Crystal; Symmetry; System; Method; Result
θ-aluminium oxide; C2/m; neutral V(Al) (6-fold site), 30 atoms/cell; PBE; "net spin moment of the cell 2.999 μB; largest spin moment on one atom 0.435 μB"
orthorhombic lanthanum scandate(001) surface; Pnma; t_film = 5.6 Å; PBEsol; surface energy 1.21 J/m2
Ga2AlP3; P3m1; neutral Ga vacancy (site 1 of 2), 24-atom cell, from the pure elements; MACE-MPA-0 (machine-learned potential); formation energy 2.89 eV
Na3 S2 Sb1 Se2; Fmm2; -; PBE; static dielectric constant 16.3